First-principles data

Compound; System; Method; Remark; Result
aqueous conversion of [SbBr(OH)2(H2O)] (seesaw, singlet) to [SbBr(OH)2(H2O)2] (square pyramidal, singlet); any H2O consumed or released counted as liquid water; ωB97M-V/SMD//B3LYP-D4 with no outer waters; not checked against measurements; standard Gibbs energy change (ΔG°, 25 °C) 10.9 kJ mol⁻¹
O-vacancy defect near the interface of an amorphous La2O3 film on amorphous SiO2; 1.8 Å into the amorphous La2O3 from interface 1, total charge 0, reaction: the O vacancy + H2 → 2 H on its cations; r2SCAN+rVV10; "one path at one site in one model; the top is that of the reactants' approach, before the bond breaks; the products have a lower arrangement; a lower spin state wasn't relaxed; not checked against measurements"; reverse barrier 2.40 eV